Computed values

## YBiO4 (I41/amd), (001) plane strained biaxially by -2.4%
r2SCAN results
harmonic mean of the directional hole effective masses: 0.777 mₑ
⟨σ_∥⟩ (tension positive): -5.052 GPa

## AgCuAl2S4 (I-42m), at 5 GPa
SOGGA results
harmonic mean of the directional hole effective masses: 0.530 mₑ